DFT results

Tricarbonyl(cycloheptatriene)molybdenum adsorbed on a full inhibitor layer of (dimethylamino)trimethylsilane (bound by SiMe3(NMe2) + H* → SiC3H9* + C2H7N; 2.8 per nm²) on amorphous SiO$_{2}$ with 4.1 OH/nm² (supercell area of 1.45 nm²) was studied in HSE06-D3(BJ)//r²SCAN+rVV10 (remark: not checked against measurements; one patch of a glass that a learned potential made; the slab has a lower form), where its molecular adsorption energy (negative if bound) equals -0.66 eV.
Within rev-vdW-DF2//r²SCAN+rVV10, Si2H6 adsorbed on amorphous Si3N4 with 4.3 NH2 and 4.3 NH per nm² (1.16 nm² cell) (remark: not checked against measurements; one patch of a glass that a learned potential made; the slab has a lower form) is found to have a molecular adsorption energy (negative if bound) of -0.46 eV.
Within RPBE//r²SCAN+rVV10, H2 adsorbed on a full inhibitor layer of hexanethiol (bound by HexSH → C6H13* + S* + ½ H2; 2.6 per nm²) on bare Mo(110) (1.54 nm² cell) (remark: r2SCAN+rVV10 missed its lab check on layers' densities and losses) is found to have a molecular adsorption energy (negative if bound) of -0.07 eV.
Within r²SCAN+rVV10, RuO4 adsorbed on a full inhibitor layer of hexafluoroacetylacetone (enol) (bound by Hhfac → C5HO2F6* + ½ H2; 2.5 per nm²) on clean Ru(0001) (supercell area of 1.57 nm²) (remark: not checked against measurements; it binds more strongly between the inhibitors) is found to have a molecular adsorption energy (negative if bound) of -0.40 eV.
Butyl(dimethylamino)dimethylsilane adsorbed on clean W(110) (supercell area of 1.13 nm²) was studied in r²SCAN+rVV10 (remark: crowded by its periodic images), where its molecular adsorption energy (negative if bound) equals -1.73 eV.
Within optB88-vdW//r²SCAN+rVV10, bis(ethylcyclopentadienyl)ruthenium adsorbed on a full inhibitor layer of 1-hexyne (bound by BuCCH → C6H9* + ½ H2; 6.1 per nm²), less one molecule per cell, on clean Cu(111) (supercell area of 1.48 nm²) (remark: not checked against measurements) is found to have a molecular adsorption energy (negative if bound) of -1.00 eV.
Within optB88-vdW//r²SCAN+rVV10, MoO2Cl2 adsorbed on hydroxylated monoclinic HfO$_{2}$($\bar{1}$11) surface with 2.3 terminal and 2.3 bridging OH groups per nm² (supercell area of 1.31 nm²) (remark: not checked against measurements) is found to have a molecular adsorption energy (negative if bound) of -2.06 eV.
Octylphosphonic acid adsorbed on amorphous Al2O3 with 7.2 OH per nm² (2.22 nm² cell) was studied in HSE06-D3(BJ)//r²SCAN+rVV10 (remark: not checked against measurements; includes a surface proton's move; one patch of a glass that a learned potential made; the slab has a lower form), where its molecular adsorption energy (negative if bound) equals -2.96 eV.